{"formula": "C20F18", "sg": "C2", "xc": "r2SCAN+D4", "static permittivity": 2.8}
{"formula": "Sn3Si2GeN8", "sg": "Cm", "case": "at 10 GPa", "xc": "DFT-r2SCAN", "static permittivity": 17.4}
{"formula": "CsSrH3", "sg": "Pm-3m", "xc": "DFT (LDA)", "static permittivity": 19.9}
{"formula": "Cs2YScO4", "sg": "P-3m1", "xc": "DFT-PBEsol", "static permittivity": 32.3}
{"formula": "Ca2AuP", "sg": "R3m", "xc": "DFT-PBEsol", "remark": "doubtful", "static permittivity": 20.0}
{"formula": "MgCd2HgS4", "sg": "I-42m", "xc": "DFT-PBEsol", "remark": "doubtful", "static permittivity": 10.7}
{"formula": "Sr2ZrO2Se2", "sg": "I4/mmm", "xc": "DFT (LDA)", "static permittivity": 30.3}
{"formula": "MgB2GeO6", "sg": "R-3", "xc": "DFT-PBEsol", "static permittivity": 8.7}
{"formula": "KBa2O6Br", "sg": "R-3", "xc": "DFT-PBEsol", "static permittivity": 14.4}
{"formula": "NaIrS2", "sg": "P-3m1", "xc": "DFT-PBEsol", "remark": "doubtful", "static permittivity": 12.3}
{"formula": "Li2HgSiSe4", "sg": "I-42m", "xc": "DFT-PBEsol", "static permittivity": 11.8}
{"formula": "MgPbSSe", "sg": "R3m", "case": "uniaxial ε_[0001] = +2.4%, ε_⊥ = 0", "xc": "DFT-PBEsol", "remark": "doubtful", "static permittivity": 45.2}
{"formula": "RbSbTe2", "sg": "R3m", "xc": "DFT-PBEsol", "remark": "doubtful", "static permittivity": 34.4}
{"formula": "In2SnCl4", "sg": "C2/m", "xc": "DFT-PBEsol", "remark": "doubtful", "static permittivity": 33.0}
{"formula": "Al2PAs", "sg": "Pmn21", "case": "-1.2% uniaxial strain along [010]", "xc": "DFT-PBEsol", "static permittivity": 11.1}
{"formula": "La2Si2O7", "sg": "P2_1", "xc": "r2SCAN+D3(BJ)", "static permittivity": 35.4}